An O atom (bonded to 2 Ga and 2 Zn; 3.93 Å from the defect) at an O vacancy (charge +2; the missing O was bonded to 2 In and 2 Zn; nearest metals In at 2.4 Å, Zn at 2.4 Å, Zn at 2.5 Å, In at 2.7 Å and Ga at 3.4 Å) in low-density non-crystalline InGaZnO₄ (mass density 5.24 g/cm³) was studied in r2SCAN (remark: such values missed their lab check; a learned potential made the glass), where its quadrupole coupling C_Q of ¹⁷O equals -4.61 MHz and its field-gradient asymmetry η equals 0.84.